First-principles data

Formula, Theory, Remark, Activation energy relative to the separately adsorbed reactants [eV]
reaction step from MoF6* and AlH2* to MoF5* and AlH2F* on the Mo(110) facet, rev-vdW-DF2, "this method missed its lab check; an adsorbed state has a lower form, perhaps behind a barrier; a lower path, on which other bonds change too, may exist; only an estimate, as no saddle converged", 0.23
CH3NC(CH2)NCH3* + O* → CH3NC(CH2)NCH2* + OH* on Ru(10-11), rev-vdW-DF2, this method missed its lab check, 1.37